At the r2SCAN meta-GGA level, a vacancy on the nitrogen sublattice paired with hydrogen at an interstitial site in GaN (charge +2, atom: Ga with 3 N at 1.88 Å, 2.3 Å from the defect) (remark: the H fills the vacancy) shows a Bader charge of Ga (ground state) of 1.53 e and a change in the Bader charge of Ga (from the perfect crystal) of -0.08 e.
According to r2SCAN meta-GGA, vacancy-assisted gallium migration in NbC (Fm$\bar{3}$m) (on C's site, paired with a vacancy of C) has a Bader charge of Ga (at the transition state) of -0.16 e, a magnetic moment of Ga (at the transition state) of 0 μB, a relaxation volume (at the transition state) of 16.1 Å³, a shortest Ga-C distance (at the transition state) of 2.11 Å and a shortest Ga-Nb distance (at the transition state) of 2.28 Å.
At the r2SCAN meta-GGA level, a vacancy on the phosphorus sublattice paired with hydrogen at an interstitial site in GaP (charge 0, atom: Ga with 1 H at 1.90 Å and 3 P at 2.32 to 2.41 Å, 1.9 Å from the defect) (remark: the vacancy's electrons may be shared out unevenly) shows a Bader charge of Ga (ground state) of 0.81 e and a change in the Bader charge of Ga (from the perfect crystal) of 0.01 e.
According to r2SCAN meta-GGA, Ga on As's site next to N on As's site in zinc-blende GaAs (F-43m) (charge -2) has a Bader charge of Ga (one atom 4.2 Å from the defect's centre) of 0.44 e, a Bader charge of As (one atom 4.3 Å from the defect's centre) of -0.68 e, a Bader charge of As (one atom 4.5 Å from the defect's centre) of -0.67 e, a Bader charge of As (mean over 4 atoms 5.1 Å from the defect's centre) of -0.68 e and a Bader charge of As (one atom 5.8 Å from the defect's centre) of -0.69 e.
According to r2SCAN meta-GGA, Ga migration by the vacancy mechanism in Mo3Al (Pm-3n) (starting from Ga on Mo's site and a vacancy of Mo, whose lowest pair has Ga moved to Al's site) has a Bader charge of Ga (at the transition state) of -0.47 e, a magnetic moment of Ga (at the transition state) of 0 μB, a relaxation volume (at the transition state) of -1.1 Å³, a shortest Ga-Mo distance (at the transition state) of 2.49 Å and a shortest Ga-Al distance (at the transition state) of 3.09 Å.
At the r2SCAN on r2SCAN+rVV10 geometries level, a Ga atom (in C4H10Ga; bonded to 2 C, and to N and Ti of the surface) of the adsorbed product of the step GaEt3 → GaEt2* + Et* on bare TiN(100) surface (coverage 0.86 per nm²) (remark: the product may have lower forms) shows a Bader charge of Ga (ground state) of 0.75 e, a Bader charge of Ga (with the core hole, counting its charge) of 0.81 e and an adsorbate's gain of Bader electrons with the core hole (which overstates the charge transfer) of 0.84.
According to r2SCAN meta-GGA, a gallium dopant on an aluminum site paired with a vacancy on the oxygen sublattice in alpha-Al$_2$O$_3$ (R$\bar{3}$c) (charge -2, atom: Ga with 4 O at 2.13 to 2.73 Å and 3 Al at 2.33 to 2.65 Å, part of the defect) has a Bader charge of Ga (ground state) of -0.47 e.
At the r2SCAN meta-GGA level, Cl on O's site next to S on O's site in β-Ga2O3 (C2/m) (charge +1, on the O site with 3 Ga at 1.84 to 1.94 Å, atom: Ga with 4 O at 1.90 to 2.07 Å, 1 S at 2.29 Å and 1 Cl at 2.47 Å, 2.3 Å from the defect) shows a Bader charge of Ga (ground state) of 1.86 e and a change in the Bader charge of Ga (from the perfect crystal) of -0.14 e.
At the r2SCAN meta-GGA level, Ga interstitial in a-Ru$_{46}$W$_{28}$N$_{26}$ (relaxed from the largest voids, mean over sites) (remark: a learned potential made the glass) shows a Bader charge of Ga (at the easiest hop's saddle) of 0.56 e, a Bader volume of Ga (at the easiest hop's saddle) of 12.8 Å³, a magnetic moment of Ga (at the easiest hop's saddle) of 0 μB and a distance from Ga to its nearest atom (at the easiest hop's saddle) of 2.21 Å.
At the r2SCAN on r2SCAN+rVV10 geometries level, a surface Ga atom (bonded to 3 As, and to O of the adsorbate; 0.6 Å below the adsorbate-free surface's top heavy atom) beside intact adsorbed H2O on bare In$_{0.5}$Ga$_{0.5}$As(110) surface (coverage 0.69 per nm²) (remark: the alloy is an ordered stand-in) shows a Bader charge of Ga (ground state) of 0.83 e and a Bader charge of Ga (with the core hole, counting its charge) of 0.78 e.
According to r2SCAN meta-GGA, a gallium dopant on an aluminum site paired with a sulfur dopant on a nitrogen site in AlN (charge -1, atom: Ga with 3 N at 2.06 to 2.08 Å, 1 S at 2.44 Å and 2 Al at 2.44 to 2.45 Å, part of the defect) has a Bader charge of Ga (ground state) of 0.45 e.
According to r2SCAN+rVV10, isolated Ga atom on defective free-standing ML 1H-MoTe$_2$ (one V_Te, upper Te sublayer) (where it lands from above) has a Bader charge of Ga of 0.10 e, a Hirshfeld moment of Ga of 0.07 μB, a net spin moment of 1 μB and a shortest Ga-Mo distance of 2.48 Å.
At the r2SCAN meta-GGA level, vacancy-assisted gallium migration in RuAl (Pm$\bar{3}$m) (on Al's site, paired with a vacancy of Al) (remark: a structure wasn't relaxed in its final electronic state) shows a Bader charge of Ga (at the transition state) of 0.42 e, a magnetic moment of Ga (at the transition state) of 0 μB, a relaxation volume (at the transition state) of 1.8 Å³, a shortest Ga-Ru distance (at the transition state) of 2.56 Å and a shortest Ga-Al distance (at the transition state) of 2.95 Å.
At the r2SCAN meta-GGA level, Ga migration by the interstitial mechanism in Nb4N3 (I4/mmm) shows a Bader charge of Ga (in the lowest state) of -0.85 e, a magnetic moment of Ga (in the lowest state) of 0 μB, a relaxation volume (in the lowest state) of 14.0 Å³ and a shortest Ga-Nb distance (in the lowest state) of 2.37 Å.